formula  symmetry  system  functional  remark  result
In2GaPSb2  I-4m2, #119  -  optB86b-vdW  -  lowest optical phonon at the zone centre (negative if imaginary) 39.51 cm⁻¹
Ga2TeSe  P63mc  -  rev-vdW-DF2  -  lowest optical phonon at the zone centre (negative if imaginary) 21.00 cm⁻¹
MgSc2GeO6  P2_1/c, #14  -  MACE-MPA-0 (machine-learned potential)  -  lowest optical phonon at the zone centre (negative if imaginary) 109.0 cm⁻¹
ordered Hg0.5Zn0.5Se  R3m, #160  +2% biaxial strain in the (0001) plane, other dimensions held  PET-OMat-S (machine-learned potential)  -  lowest optical phonon at the zone centre (negative if imaginary) 34.20 cm⁻¹
As3Sb  Pm  -  PBE+D3(BJ)  -  lowest optical phonon at the zone centre (negative if imaginary) 62.74 cm⁻¹
Al3PAsSb  Imm2, #44  -  DFT (r2SCAN)  -  lowest optical phonon at the zone centre (negative if imaginary) 78.01 cm⁻¹
ordered In0.5Al0.5As0.5Sb0.5  Pmm2, #25  -0.5% biaxial strain in the (001) plane  DFT (PBE)  -  lowest optical phonon at the zone centre (negative if imaginary) 57.28 cm⁻¹
Ga3PAs2  P3m1  -  DFT (PBE)  -  lowest optical phonon at the zone centre (negative if imaginary) 56.32 cm⁻¹
Ir2ZnB2  I4/mmm, #139  -3.6% biaxial strain in the (001) plane  DFT (PBE)  -  lowest optical phonon at the zone centre (negative if imaginary) 123.4 cm⁻¹
HfGeO4  Cmmm, #65  -  WC  -  lowest optical phonon at the zone centre (negative if imaginary) 115.8 cm⁻¹
B2 RuAl  Pm-3m  +3% biaxial strain in the (001) plane, other dimensions held  DFT (PBEsol)  -  lowest optical phonon at the zone centre (negative if imaginary) 282.6 cm⁻¹
Ba3Ti2SnO9  Amm2, #38  -  MACE-MPA-0 (machine-learned potential)  -  lowest optical phonon at the zone centre (negative if imaginary) -249.7 cm⁻¹
AuInSn2  P4mm, #99  -  PET-OMAD-S (machine-learned potential)  -  lowest optical phonon at the zone centre (negative if imaginary) 29.88 cm⁻¹
3R-AgAlO2  -  -  DFT (PBEsol)  -  lowest optical phonon at the zone centre (negative if imaginary) 100.0 cm⁻¹; mean electronic relative permittivity 5.951; long-wavelength refractive index (mean over directions) 2.439
WC-type NbN  P-6m2  +0.5% biaxial strain in the (0001) plane  DFT (PBE)  -  lowest optical phonon at the zone centre (negative if imaginary) 498.7 cm⁻¹
Heusler Rh2CuSn  Fm-3m, #225  -  MACE-MPA-0 (machine-learned potential)  -  lowest optical phonon at the zone centre (negative if imaginary) 157.9 cm⁻¹
FeSe  -  2D slab, +3% biaxial strain in its plane  PET-OMat-S (machine-learned potential)  -  lowest optical phonon at the zone centre (negative if imaginary) 125.2 cm⁻¹
tetragonal InTe  I4/mcm, #140  -  DFT (PBE)  -  lowest optical phonon at the zone centre (negative if imaginary) -50.86 cm⁻¹
InGaSc2N4  P3m1  -  DFT (PBE)  -  lowest optical phonon at the zone centre (negative if imaginary) 74.41 cm⁻¹
GaAlNAs  P3m1  -  DFT (PBEsol)  doubtful: differences from other cells or methods may come from unequal k-meshes, smearings or other settings  lowest optical phonon at the zone centre (negative if imaginary) 92.80 cm⁻¹
W7Co  C2/m, #12  -  SevenNet-0 (machine-learned potential)  not the ground state  lowest optical phonon at the zone centre (negative if imaginary) 49.66 cm⁻¹
Lu2GaYO6  P-6m2, #187  -  MACE-MPA-0+D3(BJ) (machine-learned potential)  -  lowest optical phonon at the zone centre (negative if imaginary) -89.99 cm⁻¹
WNi  P4/mmm, #123  -1.2% biaxial strain in the (001) plane  DFT (PBEsol)  -  lowest optical phonon at the zone centre (negative if imaginary) 175.5 cm⁻¹
theta-CuGa2  -  -2.25% biaxial strain in the (001) plane, other dimensions held  MACE-MPA-0 (machine-learned potential)  -  lowest optical phonon at the zone centre (negative if imaginary) 76.10 cm⁻¹
InGaPAs  R3m  +1.5% uniaxial strain along [0001]  DFT (r2SCAN)  -  lowest optical phonon at the zone centre (negative if imaginary) 65.89 cm⁻¹
rock-salt CsBr  -  -4.5% biaxial strain in the (001) plane, other dimensions held  MACE-MPA-0 (machine-learned potential)  -  lowest optical phonon at the zone centre (negative if imaginary) 69.79 cm⁻¹
In3Al  P4/mmm  -  DFT (PBEsol)  -  lowest optical phonon at the zone centre (negative if imaginary) 37.74 cm⁻¹
CaB6  Pm-3m, #221  -  DFT (PBE)  -  lowest optical phonon at the zone centre (negative if imaginary) 121.3 cm⁻¹
LiPd  P-6m2  -  PET-OMAD-S (machine-learned potential)  -  lowest optical phonon at the zone centre (negative if imaginary) 189.4 cm⁻¹
hcp Au  -  -  SevenNet-0 (machine-learned potential)  -  lowest optical phonon at the zone centre (negative if imaginary) 34.69 cm⁻¹
ordered In0.25Ga0.75Te0.25Se0.75  P3m1, #156  -  PBE+D3(BJ)  -  lowest optical phonon at the zone centre (negative if imaginary) 18.90 cm⁻¹
ordered AlSe0.5S0.5  P-6m2, #187  on the lattice of Ga2SeS  r2SCAN+rVV10  -  lowest optical phonon at the zone centre (negative if imaginary) 29.15 cm⁻¹